Relaxed structures from a DFT study of the aqueous cleavage of the W-N bond of WO2(OH)-NHWO2OH (a cluster model of the oxidised surface of a nitride of W) by OH⁻; 3 further explicit waters, hydrolysis

They can include metastable forms and fragments. Learned potentials proposed many of the starting structures.

The reactants' complex (10 H, 1 N, 10 O and 2 W atoms, charge -1, singlet), relaxed in B3LYP-D4 in a continuum of water:
23
pbc="F F F"
O 0.909 2.08 -1.194
W -0.585 2.143 -0.24
O -0.262 2.167 1.491
O -1.515 3.556 -0.698
N -1.595 0.446 -0.679
W -0.507 -1.787 -1.07
O -1.85 -2.031 -2.162
O 0.39 -3.279 -1.222
O -1.461 -2.102 0.581
O -0.577 -0.357 2.611
O 2.955 0.706 -0.026
O 0.972 -1.026 0.488
O 0.617 -0.673 -2.176
H -0.349 -0.444 3.548
H -2.309 0.235 0.027
H -1.292 -1.568 1.384
H -0.542 0.603 2.399
H 3.574 0.39 -0.702
H 2.347 1.323 -0.499
H 0.607 -0.768 1.367
H 1.729 -0.414 0.277
H -2.093 0.55 -1.57
H 0.837 0.248 -1.935

The products' complex (10 H, 1 N, 10 O and 2 W atoms, charge -1, singlet), relaxed in B3LYP-D4 in a continuum of water:
23
pbc="F F F"
O 1.316 -1.221 -0.183
W 1.888 0.442 -0.198
O 0.781 1.975 0.046
O 2.622 0.569 1.555
N 0.754 0.508 -2.198
W -2.502 0.157 0.641
O -4.099 0.501 1.294
O -1.83 1.649 -0.058
O -2.691 -1.171 -0.685
O 0.753 0.221 3.436
O -0.622 -2.573 -1.492
O 3.34 0.64 -1.138
O -1.432 -0.382 1.94
H 1.975 0.45 2.311
H -0.255 0.401 -2.058
H -0.218 1.894 -0.001
H -0.061 0.022 2.906
H 1.048 -0.241 -2.832
H -0.45 -2.453 -2.439
H -1.901 -1.703 -1.021
H 0.554 1.048 3.901
H 0.893 1.394 -2.692
H 0.136 -2.129 -1.035

The products' complex (10 H, 1 N, 10 O and 2 W atoms, charge -1, singlet), relaxed in B3LYP-D4 in a continuum of water:
23
pbc="F F F"
O -3.318 0.112 -1.255
W -1.686 -0.168 -0.732
O -1.829 -0.625 0.972
O -1.481 -1.959 -1.47
N -0.946 0.357 -2.899
W 1.343 -0.861 2.921
O 2.057 0.744 2.648
O 2.093 -1.602 4.329
O 0.618 -0.484 -0.65
O -1.133 1.659 -0.475
O 1.512 1.891 0.268
O -0.516 -0.705 3.214
O 1.619 -1.856 1.481
H 1.098 0.361 -0.46
H 0.072 0.297 -2.977
H -1.079 -0.659 2.376
H -0.222 1.89 -0.185
H 0.93 -1.097 0.064
H 2.229 2.46 -0.048
H -0.594 -2.348 -1.516
H 1.775 1.559 1.167
H -1.208 1.309 -3.169
H -1.334 -0.276 -3.603

The reactants' complex (10 H, 1 N, 10 O and 2 W atoms, charge -1, singlet), relaxed in B3LYP-D4 in a continuum of water:
23
pbc="F F F"
O -1.03 2.465 0.775
W -1.67 1.309 -0.399
O -2.647 0.19 0.569
O -2.616 2.283 -1.522
N 0.22 0.546 -0.856
W 0.824 -1.71 -0.148
O -0.226 -2.242 -1.452
O 1.549 -3.166 0.474
O 2.405 -1.19 -1.179
O 0.584 1.413 2.705
O -2.037 -0.338 -2.083
O 1.932 -0.426 1.386
O -0.507 -1.464 1.219
H 0.021 0.998 3.376
H 0.36 0.499 -1.87
H 2.478 -0.331 -1.618
H -0.045 1.813 2.052
H -1.442 -1.124 -1.974
H -1.898 -0.018 -2.988
H 1.41 0.267 1.898
H 2.733 0.008 1.054
H 0.941 1.175 -0.493
H -1.339 -0.957 1.073

The reactants' complex (10 H, 1 N, 10 O and 2 W atoms, charge -1, singlet), relaxed in B3LYP-D4 in a continuum of water:
23
pbc="F F F"
O -1.056 2.424 0.794
W -1.669 1.294 -0.421
O -2.649 0.14 0.501
O -2.632 2.284 -1.512
N 0.238 0.565 -0.877
W 0.856 -1.684 -0.16
O -0.217 -2.237 -1.436
O 1.596 -3.131 0.468
O 2.418 -1.176 -1.226
O 0.689 1.486 2.653
O -1.883 -0.267 -2.206
O 1.992 -0.389 1.343
O -0.453 -1.417 1.226
H 0.178 1.098 3.379
H 0.386 0.535 -1.891
H 2.47 -0.33 -1.692
H 0.011 1.844 2.023
H -2.807 -0.523 -2.352
H -1.385 -1.104 -2.017
H 1.486 0.318 1.852
H 2.793 0.031 0.994
H 0.947 1.2 -0.501
H -1.308 -0.96 1.058
